Computed values

With hybrid DFT (HSE06), we obtain for Ca2NiSbO6 [P-1] a calculated smallest valence-to-conduction band separation at the same k-point of 1.77 eV and a calculated E_gap with SO coupling of 1.71 eV.
Calculations on C11H8Fe2O7S2 [P-1] with r2SCAN+rVV10 yield a calculated smallest valence-to-conduction band separation at the same k-point of 2.84 eV.